First-principles data

We ran VASP (PBEsol) on GaN grown in a hydrogen ambient (10^−2 bar, 1380 °C, anion share 1) with Mg at a doping level of 10^17 cm⁻³ and given a post-growth anneal at 800 °C (remark: hydrogen from H2 or its compound with the anion, whichever gives it the lower chemical potential) and found that its acceptor ionisation energy is 0.218 eV.

When GaAs with 20% GaP, doped with 10^17.23 cm⁻³ Be, grown at 650 °C with anion share 0.57 and 10^−1 bar of hydrogen, annealed at 550 °C is calculated with our DFT code (r2SCAN), the acceptor ionisation energy is 0.0240 eV and the dopant supersaturation is -1.11 eV.

When Cu₂O grown in a hydrogen ambient (10^−2 bar, 680 °C, anion share 0) with Na at a doping level of 10^18 cm⁻³ and given a post-growth anneal at 400 °C is calculated with VASP (PBEsol with hybrid band edges) (remark: hydrogen from H2 or its compound with the anion, whichever gives it the lower chemical potential), the acceptor ionisation energy is 0.145 eV and the log10 of the compensating charge density in cm⁻³ is 17.81.

When GaP grown in a hydrogen ambient (10^−1 bar, 720 °C, anion share 0.5) with Mg at a doping level of 10^16.9 cm⁻³ and given a post-growth anneal at 550 °C is calculated with HSE (33% exact exchange) defect calculations, the acceptor ionisation energy is 0.0392 eV.

We ran VASP (PBEsol) on CuGaS₂ doped to 10^20.7 cm⁻³ with zinc, grown at 950 °C in 10^−2 bar of hydrogen with anion and copper shares of 1 and 1 respectively, and subsequently annealed at 400 °C (remark: hydrogen from H2 or its compound with the anion, whichever gives it the lower chemical potential) and found that its acceptor ionisation energy is 0.0851 eV, its base-10 logarithm of the equilibrium solubility in cm⁻³ is 21.36 and its dopant supersaturation is -0.171 eV.

When CuGaSe2, doped with 10^16 cm⁻³ Zn and 10^20.7 cm⁻³ Ag, grown at 950 °C with anion share 1 and copper share 1 and 10^0 bar of hydrogen, annealed at 400 °C is calculated with our DFT code (r2SCAN), the acceptor ionisation energy is 0.0408 eV.

We ran VASP (PBEsol) on AlN:Mg (N_Mg = 10^16 cm⁻³, T_growth = 1250 °C, anion share = 1) and found that its acceptor ionisation energy is 0.253 eV.

When SiGe grown at 900 °C with 40% Ge and Ga doping of 10^19.63 cm⁻³ is calculated with HSE (25% exact exchange in Si, 33% in Ge), the acceptor ionisation energy is 0.0347 eV.